Within HSE06, SnPb₃Se₃Te(110) (P4mm) (15.7 Å film) is found to have a valence band maximum below the vacuum level of 4.22 eV. Within TM, vacancy-ordered double perovskite K2TiCl6 (Fm-3m) (remark: doubtful: it includes the strain energy of another functional's geometry) is found to have an enthalpy of formation of -1.93 eV per atom. Experimentally, it has a formation enthalpy of -1747 kJ/mol.